{"compound": "the gas-phase dissociation Nb(O)Et3 → NbEt3 + O", "method": "r2SCAN-D4//ωB97X-D3(BJ)", "remark": "not checked against measurements", "bond dissociation energy at 0 K [eV]": 7.93}
{"compound": "amorphous ternary oxide containing indium and gallium in a mole ratio of 2 to 1", "system": "O atom (bonded to 3 In and 1 Ga at 1.90 to 2.56 Å), sample 3, generated by quenching, no defect introduced", "method": "r2SCAN with semicore states", "remark": "such values missed their lab check; a learned potential made the glass", "quadrupole coupling C_Q of ¹⁷O [MHz]": 3.08}
{"compound": "the reaction Ni(Me-amd)2(g) + 8 N2O(g) → Ni(s) + 4 CO2(g) + 4 HCN(g) + 7 H2(g) + 8 N2(g)", "system": "Me-amd: N,N'-dimethylacetamidinate", "method": "CCSD(T) with measured sublimation enthalpies", "reaction enthalpy at 298 K [eV]": -19.17}
{"compound": "ferroelectric Pca2_1 HfO2(001) film sandwiched between Mo(110) electrodes under short-circuit conditions", "system": "8 cation planes thick, bcc Mo strained to fit the film, abrupt single-domain model, polarization counted from cubic fluorite, with 1/2 O removed for each outermost cation at its top interface, at the top electrode", "method": "RPBE on r2SCAN+rVV10 geometries", "remark": "the same calculation in r2SCAN+rVV10 missed its lab check; includes any change in the interface's bonding", "change in the electron barrier on polarization switching (pointing away from the electrode minus toward it) [eV]": 0.65}
{"compound": "third intermediate in the aqueous cleavage of the Si-N bond of Si(NHSiH3)(NH2)2-NHSiH3 (a cluster model of silicon nitride) by HF with H3PO4", "system": "3 further explicit waters, etchant at 1 mol/L, its parts already together, associative path; at this point: adduct", "method": "ωB97M-V/SMD//B3LYP-D4", "Si-N Wiberg bond order (bond to the leaving group)": 0.46, "intrinsic atomic orbital charge on the central Si [e]": 1.75, "intrinsic atomic orbital charge on the leaving N [e]": -0.93}
{"compound": "InGaZnO4", "space_group": "P2/m", "system": "Li on Zn's site next to Sn on Ga's site, with its cations ordered, net spin 1 μB at charge +1 and 0 μB at charge 0", "method": "DD-r2SCAN", "remark": "such barriers missed their lab check, and real ones can be far lower", "classical capture barrier from the configuration-coordinate curves (electron capture at charge +1) [eV]": 0.65}
{"compound": "amorphous Ga-Zn oxide (Ga:Zn = 1:2)", "system": "O atom (bonded to 3 Ga and 1 Zn; to 3 Ga without the defect; 2.90 Å from the defect) at an O vacancy holding one H (charge +1; as H on metal; the missing O was bonded to 1 Ga and 2 Zn; nearest metals Ga at 1.7 Å, Zn at 2.0 Å, Zn at 2.1 Å, Ga at 3.0 Å and Zn at 3.4 Å)", "method": "r2SCAN meta-GGA", "remark": "such values missed their lab check; a learned potential made the glass", "quadrupole coupling C_Q of ¹⁷O [MHz]": 2.53, "field-gradient asymmetry η": 0.58}
{"compound": "bare monoclinic HfO2(-111)", "system": "reaction SiH3(NiPr2) → SiH3* + NiPr2* (dissociative adsorption), 1.31 nm² cell", "method": "RPBE//r2SCAN+rVV10", "remark": "r2SCAN+rVV10 missed its lab check on barriers; a higher saddle may lie on the way", "activation barrier (from the adsorbed state) [eV]": -0.03, "transition-state energy (relative to the separated reactants) [eV]": 0.93, "reverse barrier [eV]": 0.07, "overall barrier (largest rise from any state to a later one) [eV]": 0.96}
{"compound": "the aqueous cleavage of the Si-Ge bond of SiF3-Ge(SiH3)3 (a cluster model of SiGe) by HF2⁻", "system": "3 further explicit waters, etchant at 1 mol/L, associative path", "method": "LC-ωPBE-D3(BJ)/SMD//B3LYP-D4", "remark": "this method missed its lab check; the change with temperature is unreliable; the vibrations don't confirm a saddle; ωB97M-V's barriers for Ge and SiGe are far above those from measured etch rates", "log10 of the Eyring rate per bond in s⁻¹ (80 °C, 1 mol/L of etchant)": 7.1}
{"compound": "cubic Cu", "space_group": "Fm-3m", "system": "Al_Cu–Co_Cu defect pair, 108-site cell, d_pair = 4.38 Å, site-to-site distance 4.37 Å, 2 host neighbors in common", "method": "r2SCAN meta-GGA", "remark": "a lower filling of the d orbitals may be missing", "magnetic moment of Al [μB]": 0.00, "magnetic moment of Co [μB]": 1.87}
{"compound": "hydrogen-covered (000-1) face of 4H-SiC with bilayer-height steps", "system": "those unreacted C-H bonds that were held in place (36 per cell) around the step SiH2(g) + H* → SiH3* (at a surface Si atom at a step's edge; with very narrow terraces), cell area 2.6 nm²", "method": "finite-field PBEsol", "remark": "not checked against measurements; each bond is taken as a local mode", "summed infrared intensity of their stretches (before the step, field normal to the surface) [km/mol]": 28}
{"compound": "freestanding ZrO2 membrane with (100) faces and 6 cation layers, derived from the polar oIII polymorph (Pca2_1)", "system": "polar axis c, 1×2 cell, bare, 1 Nb for Zr and 1 N for O per 51 Å² cell, dopants in the second cation layer", "method": "r2SCAN+rVV10", "remark": "not checked against measurements", "mean effective coordination number of Nb": 4.2, "mean bond length of Nb [Å]": 1.933, "mean Bader charge of Nb [e]": 2.70, "mean number of cations bound to N": 4, "mean bond length of N [Å]": 2.180, "mean Bader charge of N [e]": -1.54}
{"compound": "hexagonal Ta2AlC", "space_group": "P6_3/mmc", "system": "Hf_{Ta}", "method": "RPBE on r2SCAN geometries", "remark": "not checked against measurements", "solution energy (against bulk Hf and bulk Ta) [eV]": -0.41}
{"compound": "amorphous indium gallium zinc oxide with an atomic ratio of In:Ga:Zn = 3:2:1", "system": "Ga atom (bonded to 4 O at 1.83 to 1.87 Å), sample 6, generated by quenching, no defect introduced", "method": "LAK on r2SCAN geometries", "remark": "such values missed their lab check; a learned potential made the glass", "quadrupole coupling C_Q of ⁷¹Ga [MHz]": -12.6}
{"compound": "bare Ta(110) surface", "system": "ordered monolayer of the phosphonic acid C12H24F3O3P (R-PO(OH)2 → RPO3H* + ½ H2, R = 12,12,12-trifluorododecyl), packing density 3.72 molecules/nm², 2 per supercell", "method": "r2SCAN+rVV10 on rev-vdW-DF2 geometries", "remark": "this kind of calculation missed its lab check; such changes were mostly too negative", "change in work function on coating [eV]": -1.07}
{"compound": "near-interface V_O–F defect in the m-HfO2(001)/a-SiO2 stack", "system": "at a depth of 2.0 Å in amorphous SiO2 from interface 1", "method": "HSE06 hybrid DFT", "remark": "one site in one model; a nearby site is lower; a lower state of another sort isn't counted; the passivant doesn't stay bonded at the defect; not checked against measurements", "binding energy (positive if bound) relative to a free F atom (charge 0 before and after) [eV]": 5.30}
{"compound": "BN", "space_group": "F-43m", "system": "Be on B's site next to interstitial H, charge -1, spin 1/2, about C3v symmetry, nucleus: Be with 1 H at 1.49 Å and 4 N at 1.64 to 1.68 Å, part of the defect, 1.49 Å from the atom with the most spin", "method": "HSE06 hybrid DFT", "remark": "this charge is never the stable one", "isotropic ⁹Be hyperfine coupling a [MHz]": 2.54, "axial ⁹Be hyperfine coupling b (A∥ = a + 2b) [MHz]": -1.47, "quadrupole coupling eQVzz/h of ⁹Be [MHz]": -0.26, "net spin on the atom (in its Voronoi cell) [electrons]": 0.007, "net s spin on the atom (in its PAW sphere) [electrons]": -0.002, "net p spin on the atom (in its PAW sphere) [electrons]": -0.002}
{"compound": "oxidative addition Cu(acac)(g) + CH3OH(g) → CuH(CH3O)(acac)(g)", "system": "acac: acetylacetonate", "method": "transition-state theory with Eckart tunneling on ωB97M-V//ωB97X-D3(BJ)", "remark": "this method missed its lab check on rates; may be far slower at low pressure", "log10 of the reaction probability per collision (100 °C, high-pressure limit)": -21.8, "log10 of the reaction probability per collision (200 °C, high-pressure limit)": -18.4, "log10 of the reaction probability per collision (300 °C, high-pressure limit)": -16.1, "log10 of the reaction probability per collision (400 °C, high-pressure limit)": -14.5}
{"compound": "α-AlF3(11-20)", "system": "reaction Al* + 3 F* + HCOOH(g) → Al vacancy + AlF2(HCOO)(g) + HF(g) at a top Al atom (originally bonded to 5 F), 1.39 nm² surface cell", "method": "ωB97M-V//r2SCAN+rVV10", "remark": "r2SCAN+rVV10 missed its lab check on which materials etch", "overall reaction energy per atom removed [eV]": 3.72}
{"compound": "bond scission in adsorbed SiH4 yielding SiH3* + H* on the Si/Ti-terminated (131) plane of the C54 polymorph of TiSi2 (Miller indices for a < b < c)", "method": "harmonic transition-state theory on optB88-vdW//rev-vdW-DF2", "remark": "the same calculation in rev-vdW-DF2 missed its lab check on barriers", "log10 of the forward rate constant in s⁻¹ (200 °C)": 12.6, "log10 of the forward rate constant in s⁻¹ (300 °C)": 12.7, "log10 of the forward rate constant in s⁻¹ (400 °C)": 12.8, "log10 of the backward rate constant in s⁻¹ (300 °C, per site at unit coverages)": 8.2, "log10 of the reaction probability per collision from the gas (300 °C)": 0.0}
{"compound": "cubic RuSi", "space_group": "Pm-3m", "system": "vacancy-assisted iridium migration, replacing silicon, with a silicon-site vacancy as its partner", "method": "PBEsol on r2SCAN geometries", "remark": "not checked against measurements", "solute-vacancy binding energy (positive if they attract) [eV]": 0.11}
{"compound": "α-Ga2O3 (R-3c) with F on 1.04% of the O sites (6.5×10²⁰ cm⁻³)", "system": "periodic array of neutral dopants, at the undoped r2SCAN lattice, no spin-orbit coupling", "method": "r2SCAN meta-GGA", "remark": "the same calculation in HSE06 missed its lab check", "optical effective mass along c (undoped host with as many electrons in rigid bands) [m_e]": 0.385, "optical effective mass perpendicular to c (undoped host with as many electrons in rigid bands) [m_e]": 0.368}
{"compound": "the reaction SiI4* → SiI3* + I* on Si-terminated Mo5Si3(110)", "method": "optB88-vdW//rev-vdW-DF2", "remark": "not checked against measurements", "reaction energy (each species adsorbed separately) [eV]": -0.55}
{"compound": "beta-Si3N4", "system": "Ir_{Si}, charge 0, spin 1/2, about Cs symmetry, nucleus: N with 2 Si at 1.73 Å and 1 Ir at 2.03 Å, 2.03 Å from the atom with the most spin", "method": "r2SCAN on HSE06 geometries", "remark": "in a test radical the isotropic part was over 25% off the all-electron value", "isotropic ¹⁴N hyperfine coupling a [MHz]": 1.70, "axial ¹⁴N hyperfine coupling b (A∥ = a + 2b) [MHz]": 2.90}
{"compound": "amorphous indium gallium zinc oxide with an atomic ratio of In:Ga:Zn = 1:4:1", "system": "O atom (bonded to 1 In, 1 Ga and 1 Zn at 1.81 to 2.12 Å), sample 7, generated by quenching, no defect introduced", "method": "LAK on r2SCAN geometries", "remark": "such values missed their lab check; a learned potential made the glass", "quadrupole coupling C_Q of ¹⁷O [MHz]": 4.44}
{"compound": "gas-phase protolysis TaH2(CH3O)Cp2 + CH3OH → TaH(CH3O)2Cp2 + H2", "method": "ωB97X-D3(BJ)", "reaction entropy at 298 K and 1 bar [J/(mol K)]": -52.0, "zero-point contribution to the reaction enthalpy [kJ/mol]": -17.1}
{"compound": "boundary diffusion of Co in hcp Ru along the (20-21)[1-210] symmetric tilt boundary", "method": "DFT (PBEsol)", "remark": "the same calculation in r2SCAN missed its lab check", "segregation energy from its most stable site in bulk Ru (negative if bound) [eV]": -0.34}
{"compound": "AlN (space group P63mc) with 1.39% Te occupancy of the N sites (6.7×10²⁰ Te atoms per cm³)", "system": "periodic neutral doping, host r2SCAN lattice, single mirror plane at the site, without spin-orbit coupling", "method": "LAK on r2SCAN geometries", "remark": "not checked against measurements", "share of the conduction band edge on Te [%]": 0.4, "spin splitting of the conduction band edge (minority minus majority) [eV]": -0.173}
{"compound": "interstitial O near the interface of amorphous Al2O3 on amorphous In3GaZn2O8", "system": "7.3 Å into the amorphous In3GaZn2O8 from interface 2, bonded to 1 In + 1 O + 1 Zn at charge +2, bonded to 2 In + 2 Zn at charge -2", "method": "r2SCAN meta-GGA", "remark": "one site in one model; not converged with the cell's size; the same calculation in HSE06 missed its lab check", "effective correlation energy U (charge +1) [eV]": 0.34}
{"compound": "ferroelectric Pca2_1 ZrO2(111) film sandwiched between Ru(0001) electrodes under short-circuit conditions", "system": "6 cation planes thick, hcp Ru strained to fit the film, abrupt single-domain model, polarization counted from cubic fluorite, with 1/2 F added for each outermost cation at its top interface, polarized away from the top interface", "method": "r2SCAN+rVV10", "remark": "the same calculation in HSE06 missed its lab check", "electron barrier (interface that the polarization points away from) [eV]": 1.69, "electron barrier (interface that the polarization points toward) [eV]": 1.91, "hole barrier (interface that the polarization points away from) [eV]": 2.73, "hole barrier (interface that the polarization points toward) [eV]": 2.52}
{"compound": "alpha-quartz SiO2", "system": "(Cu_{i}–Ga_{Si}) defect complex, charge +1, spin 1/2, about C1 symmetry, nucleus: O with 2 Si at 1.63 to 1.64 Å, 2.67 Å from the atom with the most spin", "method": "DD-PBE0 on HSE06 geometries", "isotropic ¹⁷O hyperfine coupling a [MHz]": -7.91, "axial ¹⁷O hyperfine coupling b (A∥ = a + 2b) [MHz]": -1.77, "quadrupole coupling eQVzz/h of ¹⁷O [MHz]": -5.09, "net spin on the atom (in its Voronoi cell) [electrons]": 0.008}
{"compound": "clean tantalum-terminated θ-TaN(0001) surface", "system": "etch step CF4(g) → CF3 (on 3 Ta) + F (on 3 Ta) (CF4 breaking its C-F bond), 0.89 nm² surface cell", "method": "RPBE//r2SCAN+rVV10", "remark": "not checked against measurements; a structure isn't fully relaxed; its electronic state is in doubt; the surface is metastable, as it has a lower form", "activation barrier (from the adsorbed state) [eV]": 1.35, "transition-state energy (relative to the separated reactants) [eV]": 1.47, "reverse barrier [eV]": 3.22, "overall barrier (largest rise from any state to a later one) [eV]": 1.47}